Simulation summary

We ran PBEsol on a neutral phosphorus vacancy (6-fold site) in MnCo₆P₄ (P6̄m2, no. 187) (relative to the pure elements, supercell of 33 atoms) and found that its formation energy is 3.4 eV.

When a neutral aluminum vacancy (14-fold site) in MnCo₃Al₄ (P4/mmm, no. 123) (relative to the pure elements, supercell of 32 atoms) is calculated with PBEsol, the formation energy is 3.2 eV.

We ran r2SCAN on a neutral vanadium vacancy in a sheet of vanadyl phosphate (relative to the pure elements, supercell of 28 atoms) and found that its formation energy is 13.4 eV.

When neutral oxygen at an interstitial site in La₃Cu₄P₄ (Immm, no. 71) (relative to the pure elements, supercell of 33 atoms) is calculated with WC (remark: doubtful: it includes the strain energy of another functional's geometry), the formation energy is -4.2 eV.

When a neutral germanium antisite on the titanium site (11-fold site) in Ti₅Ge₂Sb (I4/mcm, no. 140) (relative to the pure elements, supercell of 32 atoms) is calculated with PET-OMAD-S (machine-learned potential), the formation energy is 1.7 eV.

We ran HSE06 on a neutral gold vacancy in Ba₃Pd₄Au₄ (I4̄2m, no. 121) (relative to the pure elements, supercell of 33 atoms) (remark: doubtful: it includes the strain energy of another functional's geometry) and found that its formation energy is 1.1 eV.

When a neutral titanium vacancy in TiAlNb₂C₄ (P1̄, no. 2) (relative to the pure elements, supercell of 32 atoms) is calculated with PBEsol, the formation energy is 7.8 eV.

We ran PET-OMAD-S (machine-learned potential) on a neutral tellurium interstitial in SnGe₅Te₆ (Cm, no. 8) (relative to the pure elements, supercell of 36 atoms) and found that its formation energy is 2.1 eV.

When a neutral chromium vacancy (14-fold site) in Nb₄WCr₃N₄ (Amm2, no. 38) (relative to the pure elements, supercell of 24 atoms) is calculated with BEEF-vdW (remark: doubtful: it includes the strain energy of another functional's geometry), the formation energy is 3.1 eV.

When a neutral copper vacancy in Zr₅CuSb₃ (P6₃/mcm, no. 193) (relative to the pure elements, supercell of 36 atoms) is calculated with SevenNet-0 (machine-learned potential), the formation energy is 0.4 eV.

When a neutral sulfur vacancy in In₂STe₂ (Cm, no. 8) (relative to the pure elements, supercell of 35 atoms) is calculated with PBEsol, the formation energy is 1.1 eV.

When a neutral tungsten antisite on the ruthenium site (site 2 of 2) in VWRu₆ (P6̄m2, no. 187) (relative to the pure elements, supercell of 24 atoms) is calculated with r²SCAN+SOC, the formation energy is 0.1 eV.